{"compound": "V2Ni8Ge", "space_group": "C2/m", "method": "r2SCAN", "absolute value of eQV_zz/h at the germanium nucleus [MHz]": 11.1, "position of the highest-frequency peak in the germanium NQR spectrum [MHz]": 1.72}
{"compound": "Na2(IO3)(OH)", "space_group": "Pmn21", "method": "r2SCAN", "absolute value of eQV_zz/h at the hydrogen nucleus [MHz]": 0.306, "position of the highest-frequency peak in the hydrogen NQR spectrum [MHz]": 0.233, "I-site Vzz [×10²¹ V/m²]": -52.4, "I-site field-gradient asymmetry parameter": 0.03, "absolute value of eQV_zz/h at the iodine nucleus [MHz]": 871, "position of the highest-frequency peak in the iodine NQR spectrum [MHz]": 261}
{"compound": "ferrielectric CuInP2S6", "method": "r2SCAN+rVV10", "absolute value of eQV_zz/h at the indium nucleus [MHz]": 18.2, "position of the highest-frequency peak in the indium NQR spectrum [MHz]": 2.88}
{"compound": "UV2O6", "space_group": "P-31m", "method": "r2SCAN+U", "absolute value of eQV_zz/h at the oxygen nucleus [MHz]": 1.97, "position of the highest-frequency peak in the oxygen NQR spectrum [MHz]": 0.537}
{"compound": "La3SbS2", "space_group": "Immm", "method": "r2SCAN+rVV10", "absolute value of eQV_zz/h at the sulfur nucleus [MHz]": 1.81, "position of the highest-frequency peak in the sulfur NQR spectrum [MHz]": 0.943}
{"compound": "Sr3AgSbO6", "space_group": "R-3c", "method": "r2SCAN", "absolute value of eQV_zz/h at the oxygen nucleus [MHz]": 4.12, "position of the highest-frequency peak in the oxygen NQR spectrum [MHz]": 1.19}
{"compound": "BaCa2Ga", "space_group": "Cmcm", "method": "r2SCAN", "absolute value of eQV_zz/h at the calcium nucleus [MHz]": 1.76, "position of the highest-frequency peak in the calcium NQR spectrum [MHz]": 0.363, "Ga-site Vzz [×10²¹ V/m²]": -3.89, "Ga-site field-gradient asymmetry parameter": 0.78, "absolute value of eQV_zz/h at the gallium nucleus [MHz]": 16.1, "position of the highest-frequency peak in the gallium NQR spectrum [MHz]": 8.81}
{"compound": "Hf2ZrNiPd3As4", "space_group": "Pm", "method": "r2SCAN", "absolute value of eQV_zz/h at the nickel nucleus [MHz]": 4.99, "position of the highest-frequency peak in the nickel NQR spectrum [MHz]": 2.50}
{"compound": "BaCu2SiS4", "space_group": "I222", "method": "r2SCAN", "absolute value of eQV_zz/h at the copper nucleus [MHz]": 51.6, "position of the highest-frequency peak in the copper NQR spectrum [MHz]": 25.8, "Si-site Vzz [×10²¹ V/m²]": 0.056, "Si-site field-gradient asymmetry parameter": 0.96, "S-site Vzz [×10²¹ V/m²]": 9.52, "S-site field-gradient asymmetry parameter": 0.65}
{"compound": "Ca2InMoO6", "space_group": "P21/c", "method": "r2SCAN+U", "absolute value of eQV_zz/h at the indium nucleus [MHz]": 142, "position of the highest-frequency peak in the indium NQR spectrum [MHz]": 23.4, "Mo-site Vzz [×10²¹ V/m²]": 6.15, "Mo-site field-gradient asymmetry parameter": 0.31, "absolute value of eQV_zz/h at the molybdenum nucleus [MHz]": 3.27, "position of the highest-frequency peak in the molybdenum NQR spectrum [MHz]": 0.965}
{"compound": "Rb3B6O10Cl", "space_group": "R3m", "method": "r2SCAN", "absolute value of eQV_zz/h at the chlorine nucleus [MHz]": 1.51, "position of the highest-frequency peak in the chlorine NQR spectrum [MHz]": 0.753}
{"compound": "Mg2Cu2In", "space_group": "C2/m", "method": "r2SCAN", "absolute value of eQV_zz/h at the copper nucleus [MHz]": 23.5, "position of the highest-frequency peak in the copper NQR spectrum [MHz]": 12.4, "In-site Vzz [×10²¹ V/m²]": 18.8, "In-site field-gradient asymmetry parameter": 0.42, "absolute value of eQV_zz/h at the indium nucleus [MHz]": 350, "position of the highest-frequency peak in the indium NQR spectrum [MHz]": 57.5}
{"compound": "RbCrP2SeS6", "space_group": "C2", "method": "r2SCAN+rVV10", "absolute value of eQV_zz/h at the chromium nucleus [MHz]": 2.15, "position of the highest-frequency peak in the chromium NQR spectrum [MHz]": 1.08, "P-site Vzz [×10²¹ V/m²]": 2.29, "P-site field-gradient asymmetry parameter": 0.40, "Se-site Vzz [×10²¹ V/m²]": -47.3, "Se-site field-gradient asymmetry parameter": 0.47}
{"compound": "BaZnGa", "space_group": "P-1", "method": "r2SCAN", "absolute value of eQV_zz/h at the zinc nucleus [MHz]": 19.9, "position of the highest-frequency peak in the zinc NQR spectrum [MHz]": 5.60, "Ga-site Vzz [×10²¹ V/m²]": -7.77, "Ga-site field-gradient asymmetry parameter": 0.35, "absolute value of eQV_zz/h at the gallium nucleus [MHz]": 32.1, "position of the highest-frequency peak in the gallium NQR spectrum [MHz]": 16.4}
{"compound": "ScNiAl5", "space_group": "P4/mmm", "method": "r2SCAN", "absolute value of eQV_zz/h at the nickel nucleus [MHz]": 1.31, "position of the highest-frequency peak in the nickel NQR spectrum [MHz]": 0.656}
{"compound": "KLi2AcSb2", "space_group": "P-3m1", "method": "r2SCAN+rVV10", "absolute value of eQV_zz/h at the antimony nucleus [MHz]": 32.8, "position of the highest-frequency peak in the antimony NQR spectrum [MHz]": 9.83}
{"compound": "LaCuNb2O7Cl", "space_group": "Pbam", "method": "r2SCAN+U", "absolute value of eQV_zz/h at the copper nucleus [MHz]": 55.1, "position of the highest-frequency peak in the copper NQR spectrum [MHz]": 27.6, "Nb-site Vzz [×10²¹ V/m²]": -2.60, "Nb-site field-gradient asymmetry parameter": 0.25, "absolute value of eQV_zz/h at the niobium nucleus [MHz]": 20.1, "position of the highest-frequency peak in the niobium NQR spectrum [MHz]": 3.34}
{"compound": "MnAuAl", "space_group": "P63/mmc", "method": "r2SCAN", "absolute value of eQV_zz/h at the aluminum nucleus [MHz]": 10.9, "position of the highest-frequency peak in the aluminum NQR spectrum [MHz]": 3.28}
{"compound": "CsVO3", "space_group": "Pbcm", "method": "r2SCAN", "absolute value of eQV_zz/h at the vanadium nucleus [MHz]": 4.80, "position of the highest-frequency peak in the vanadium NQR spectrum [MHz]": 0.960}
{"compound": "Cu2ZnSnS4", "space_group": "I-42m", "method": "r2SCAN", "absolute value of eQV_zz/h at the zinc nucleus [MHz]": 0.967, "position of the highest-frequency peak in the zinc NQR spectrum [MHz]": 0.290, "Sn-site Vzz [×10²¹ V/m²]": 1.45, "Sn-site field-gradient asymmetry parameter": 0.00, "S-site Vzz [×10²¹ V/m²]": 10.7, "S-site field-gradient asymmetry parameter": 0.39}
{"compound": "Ba2LuO3Br", "space_group": "P4/nmm", "method": "r2SCAN", "absolute value of eQV_zz/h at the bromine nucleus [MHz]": 26.4, "position of the highest-frequency peak in the bromine NQR spectrum [MHz]": 13.2}
{"compound": "ZnCr2O6", "space_group": "C2/m", "method": "r2SCAN+U", "absolute value of eQV_zz/h at the chromium nucleus [MHz]": 29.9, "position of the highest-frequency peak in the chromium NQR spectrum [MHz]": 15.8}
{"compound": "Sc2Ni2Zn", "space_group": "Immm", "method": "r2SCAN", "absolute value of eQV_zz/h at the nickel nucleus [MHz]": 22.6, "position of the highest-frequency peak in the nickel NQR spectrum [MHz]": 11.3, "Zn-site Vzz [×10²¹ V/m²]": 8.34, "Zn-site field-gradient asymmetry parameter": 0.60, "absolute value of eQV_zz/h at the zinc nucleus [MHz]": 24.6, "position of the highest-frequency peak in the zinc NQR spectrum [MHz]": 6.95}
{"compound": "PdCuGa2", "space_group": "P4/mmm", "method": "r2SCAN", "absolute value of eQV_zz/h at the copper nucleus [MHz]": 10.9, "position of the highest-frequency peak in the copper NQR spectrum [MHz]": 5.44, "Ga-site Vzz [×10²¹ V/m²]": -0.89, "Ga-site field-gradient asymmetry parameter": 0.00, "absolute value of eQV_zz/h at the gallium nucleus [MHz]": 3.68, "position of the highest-frequency peak in the gallium NQR spectrum [MHz]": 1.84}